Simulation summary

Task: estimate the EAM (force field) result for monoclinic Al4MoTi(100) [No. 10] (12.2 Å thick).
Answer: E_surf 1.51 J m-2

Q: What does DFT (LDA) give for α-ZrSi(001) [No. 62] (10.6 Å thick) (remark: doubtful: it includes the strain energy of another functional's geometry)?
A: The E_surf is 2.63 J m-2.

Task: estimate the PW91 result for the (001) surface of rock-salt SnSb [Fm-3m] (15.2 Å film) (remark: doubtful: it includes the strain energy of another functional's geometry).
Answer: E_surf 0.27 J m-2

Task: estimate the DFT-r2SCAN result for the (010) surface of InI [Cmcm] (6.2 Å film).
Answer: E_surf 0.10 J m-2

Q: What does rigid-ion Morse (force field) give for monoclinic MnCa3O4(010) [No. 12] (6.6 Å thick)?
A: The E_surf is 1.47 J m-2.

Q: What does DFT-PBEsol give for rhombohedral BiAlO3(11-20) [No. 148] (5.0 Å thick)?
A: The E_surf is 0.79 J m-2.

Task: estimate the DFT-PBEsol result for the (100) surface of Hf4ZrC5 [C2/m] (18.9 Å film).
Answer: E_surf 4.23 J m-2

Q: What does SevenNet-l3i5 (machine-learned potential) give for the (001) surface of MnP-type PdSi [Pnma] (9.3 Å film)?
A: The E_surf is 1.21 J m-2.

Q: What does DFT-r2SCAN give for rutile SnO2(100) (12.1 Å thick)?
A: The E_surf is 1.46 J m-2.

Task: estimate the DFT-r2SCAN result for hexagonal AlBaSi(11-20) [No. 187] (10.7 Å thick).
Answer: E_surf 0.87 J m-2

Q: What does DFT-PBEsol give for tetragonal TlCu2Se2(101) [No. 139] (11.0 Å thick)?
A: The E_surf is 0.39 J m-2.

Q: What does SevenNet-0 (machine-learned potential) give for the (11-20) surface of Al5P2As3 [R3m] (8.0 Å film)?
A: The E_surf is 0.66 J m-2.

Task: estimate the DFT-PBE result for orthorhombic TiGeSi(010) [No. 44] (8.7 Å thick).
Answer: E_surf 1.49 J m-2

Task: estimate the DFT-PBE result for orthorhombic AlSc2N3(001) [No. 71] (4.6 Å thick).
Answer: E_surf 2.91 J m-2

Q: What does PET-OMat-S (machine-learned potential) give for monoclinic CrF2(010) [No. 14] (11.6 Å thick)?
A: The E_surf is 0.74 J m-2.

Task: estimate the DFT (LDA) result for hcp La(10-10) [No. 194] (6.3 Å thick) (remark: doubtful: it includes the strain energy of another functional's geometry).
Answer: E_surf 0.89 J m-2

Experiment gives Fe (δ, Im-3m) a mean surface energy of 2.22 J/m² (high temperature, near melting point).
Q: What does DFT-PBEsol give for the (11-20) surface of hcp Fe [P63/mmc] (6.1 Å film) (remark: doubtful)?
A: The E_surf is 4.13 J m-2.

Q: What does bond-order (force field) give for zinc-blende CdSe(110) [No. 216] (17.2 Å thick)?
A: The E_surf is 0.75 J m-2.

Task: estimate the DFT-PBEsol result for the (11-20) surface of AlBNAs [R3m] (8.1 Å film).
Answer: E_surf 1.21 J m-2

Task: estimate the PW91 result for tetragonal ZrHfC2(110) [No. 123] (7.0 Å thick) (remark: doubtful: it includes the strain energy of another functional's geometry).
Answer: E_surf 1.77 J m-2

Task: estimate the SevenNet-0 (machine-learned potential) result for rhombohedral In2PSb(11-20) [No. 160] (8.8 Å thick).
Answer: E_surf 0.32 J m-2

Q: What does DFT-PBE give for tetragonal In4Ba(100) [No. 139] (4.9 Å thick) (remark: doubtful: it includes the strain energy of another functional's geometry)?
A: The E_surf is 0.46 J m-2.

Task: estimate the DFT-PBE result for anti-NiAs-type NbN(11-20) (10.4 Å thick).
Answer: E_surf 2.54 J m-2

Q: What does RPBE+D3 give for hexagonal In2Sr(10-11) [No. 194] (7.6 Å thick) (remark: doubtful: it includes the strain energy of another functional's geometry)?
A: The E_surf is 0.87 J m-2.

Q: What does DFT-PBEsol give for the (11-20) surface of CaMgS2 [R-3m] (7.7 Å film)?
A: The E_surf is 0.90 J m-2.

Task: estimate the PET-OMAD-S (machine-learned potential) result for wurtzite ZnS(11-20) (7.7 Å thick).
Answer: E_surf 0.45 J m-2

Task: estimate the DFT-PBE result for the (11-20) surface of AgBiS2 [R-3m] (6.1 Å film).
Answer: E_surf 0.55 J m-2

Measurements on SiO2 (amorphous) find a mean surface energy of 0.26 J/m² (296 K, total surface energy (enthalpy), heat of solution).
Q: What does revPBE give for the (100) surface of stishovite (SiO2) [P42/mnm] (18.9 Å film) (remark: doubtful: it includes the strain energy of another functional's geometry)?
A: The E_surf is 0.84 J m-2.

Task: estimate the rSCAN result for wurtzite BeSe(11-20) [No. 186] (3.7 Å thick) (remark: doubtful: it includes the strain energy of another functional's geometry).
Answer: E_surf 0.37 J m-2

Task: estimate the DFT-PBE result for the (010) surface of InGa2As3 [Imm2] (12.5 Å film).
Answer: E_surf 0.53 J m-2

Q: What does DFT-PBE give for monoclinic Li3Na3Cl4I2(110) [No. 10] (10.4 Å thick) (remark: doubtful: it includes the strain energy of another functional's geometry)?
A: The E_surf is 0.32 J m-2.

Task: estimate the vdW-DF-C09 result for orthorhombic SnVO4(100) [No. 65] (13.0 Å thick) (remark: doubtful: it includes the strain energy of another functional's geometry).
Answer: E_surf 1.22 J m-2